Simulation summary

strontium orthoborate [R3̄c] / the RPA on formation and cohesion (on r2SCAN's orbitals) / cohesive energy by the RPA 5.91 eV per atom / formation energy by the RPA -3.14 eV per atom
Sr₄Zn [I4/mmm] / the RPA on formation and cohesion (on r2SCAN's orbitals) / cohesive energy by the RPA 1.50 eV per atom / formation energy by the RPA -0.051 eV per atom